r2SCAN+rVV10 shifted to the HSE06 gap run on RbKTe5 in Cm, monoclinic finished: calculated onset energy in excess of the band gap E_g = 0.42 eV, photon energy hν at the 10 per micron onset of direct absorption = 1.21 eV, limiting efficiency of a 0.5-micrometre-thick solar cell based on the direct absorption spectrum = 16.2 %
r2SCAN+rVV10 run on RbInSnCl6 in P312, trigonal finished: formation energy per atom = -1.6 eV/atom